## amorphous In-Zn oxide (In:Zn = 5:1), In atom (bonded to 6 O; 3.83 Å from the defect) at an O vacancy holding two H (charge 0; as two H on metals; the missing O was bonded to 3 In; nearest metals In at 2.0 Å, In at 2.1 Å, In at 2.2 Å, In at 3.3 Å and Zn at 3.3 Å)
DFT-r2SCAN results
remark: not checked against measurements; a learned potential made the glass; with the core hole its sign may differ
initial-state In 1s binding-energy shift (relative to its element's mean in the defect-free film): 0.19 eV
initial-state In 1s binding-energy shift (relative to the same atom without the defect): -0.17 eV

## amorphous In-Ga oxide (In:Ga = 2:1), In atom (bonded to 5 O; to 6 O without the defect; 3.58 Å from the defect) at an O vacancy (charge 0; the missing O was bonded to 2 In and 1 Ga; nearest metals In at 1.7 Å, In at 1.9 Å, Ga at 2.0 Å, In at 3.6 Å and In at 3.8 Å)
DFT-r2SCAN results
remark: not checked against measurements; a learned potential made the glass; with the core hole its sign may differ
initial-state In 1s binding-energy shift (relative to its element's mean in the defect-free film): -0.44 eV
initial-state In 1s binding-energy shift (relative to the same atom without the defect): -0.23 eV

## amorphous oxide of In and Zn in the atomic ratio 2:1, In atom (bonded to 6 O; 2.53 Å from the defect) at interstitial H (charge -1; as a hydroxyl; nearest metals In at 2.2 Å, In at 2.5 Å, Zn at 2.5 Å, In at 2.9 Å and Zn at 3.2 Å)
DFT-r2SCAN results
remark: not checked against measurements; a learned potential made the glass; it may ionize in a larger cell; metals trap two of the electrons, and in HSE06 such forms are almost never as stable as charge +1; without the cell's charged background, about 0.2 eV higher per unit of positive charge; with the core hole its sign may differ
initial-state In 1s binding-energy shift (relative to its element's mean in the defect-free film): 0.21 eV
initial-state In 1s binding-energy shift (relative to the same atom without the defect): 0.06 eV

## amorphous In-Ga-Zn oxide (In:Ga:Zn = 2:3:1), In atom (bonded to 5 O; to 6 O without the defect; 2.53 Å from the defect) at an O vacancy (charge +2; the missing O was bonded to 2 In and 2 Ga; nearest metals Ga at 2.2 Å, In at 2.4 Å, In at 2.5 Å, Ga at 3.0 Å and Ga at 3.3 Å)
DFT-r2SCAN results
remark: not checked against measurements; a learned potential made the glass; without the cell's charged background, about 0.2 eV higher per unit of positive charge; with the core hole its sign may differ
initial-state In 1s binding-energy shift (relative to its element's mean in the defect-free film): 0.32 eV
initial-state In 1s binding-energy shift (relative to the same atom without the defect): 0.21 eV

## amorphous In-Ga oxide (In:Ga = 1:5), In atom (bonded to 6 O; 3.49 Å from the defect) at an O vacancy (charge 0; the missing O was bonded to 3 Ga; nearest metals Ga at 1.5 Å, Ga at 2.0 Å, Ga at 2.1 Å, In at 3.5 Å and Ga at 3.7 Å)
DFT-r2SCAN results
remark: not checked against measurements; a learned potential made the glass; with the core hole its sign may differ
initial-state In 1s binding-energy shift (relative to its element's mean in the defect-free film): 0.15 eV
initial-state In 1s binding-energy shift (relative to the same atom without the defect): -0.10 eV

## amorphous indium gallium zinc oxide with an atomic ratio of In:Ga:Zn = 1:4:1, In atom (bonded to 6 O; 2.69 Å from the defect) at interstitial H (charge +1; as a hydroxyl; nearest metals Ga at 2.4 Å, In at 2.7 Å, Ga at 3.0 Å, Zn at 3.1 Å and Ga at 3.4 Å)
DFT-r2SCAN results
remark: not checked against measurements; a learned potential made the glass; without the cell's charged background, about 0.2 eV higher per unit of positive charge; with the core hole its sign may differ
initial-state In 1s binding-energy shift (relative to its element's mean in the defect-free film): -0.09 eV
initial-state In 1s binding-energy shift (relative to the same atom without the defect): 0.44 eV

## amorphous indium gallium zinc oxide with an atomic ratio of In:Ga:Zn = 2:1:3, In atom (neighbours O at 2.11, 2.11, 2.13, 2.17, 2.20 and 2.31 Å; nearest metal Zn at 2.95 Å), quenched structure 4, no defects
DFT-r2SCAN results
remark: not checked against measurements; a learned potential made the glass
initial-state In 1s binding-energy shift (relative to its element's mean in the defect-free film): -0.75 eV

## amorphous oxide of In and Zn in the atomic ratio 1:1, In atom (bonded to 5 O; to 6 O without the defect; 2.68 Å from the defect) at an O vacancy (charge +2; the missing O was bonded to 3 In and 1 Zn; nearest metals Zn at 1.8 Å, In at 2.5 Å, In at 2.7 Å, In at 2.7 Å and Zn at 3.0 Å)
DFT-r2SCAN results
remark: not checked against measurements; a learned potential made the glass; includes a lasting rearrangement of the glass; without the cell's charged background, about 0.2 eV higher per unit of positive charge; with the core hole its sign may differ
initial-state In 1s binding-energy shift (relative to its element's mean in the defect-free film): 0.13 eV
initial-state In 1s binding-energy shift (relative to the same atom without the defect): 0.00 eV